| compound | case | theory | I-C separation at the saddle point (bond broken in the reaction) [Å] | lower bound on the imaginary frequency of the transition state [cm-1] |
|---|---|---|---|---|
| clean (110) surface of InAs | etch step CF3I(g) → CF3 (on 1 In) + I (on 1 As) (CF3I breaking its C-I bond), 1.57 nm² cell | r²SCAN+rVV10 | 2.81 | 145 |